{"formula": "HfSSe", "sg": "P-3m1", "case": "ordering with P-3m1 symmetry, 38% of pairs unlike", "xc": "DFT (r2SCAN)", "remark": "doubtful: it includes the strain energy of another functional's geometry", "energy relative to the P3m1 order with 38% unlike pairs [meV/atom]": -2.356}
{"formula": "AlGaP2", "sg": "P3m1", "case": "ordering with P3m1 symmetry, 12% of pairs unlike", "xc": "HSEsol", "remark": "doubtful: it includes the strain energy of another functional's geometry", "energy relative to the P3m1 order with 38% unlike pairs [meV/atom]": -1.278}
{"formula": "SSeZn2", "sg": "P3m1", "case": "ordering with P3m1 symmetry, 25% of pairs unlike", "xc": "DFT (LDA)", "remark": "doubtful: it includes the strain energy of another functional's geometry", "energy relative to the P3m1 order with 38% unlike pairs [meV/atom]": -0.241}
{"formula": "Mg3Zn5O8", "sg": "P3m1", "case": "P3m1 order with 25% unlike pairs", "xc": "SevenNet-l3i5 (machine-learned potential)", "energy relative to the P3m1 order with 38% unlike pairs [meV/atom]": 1.841}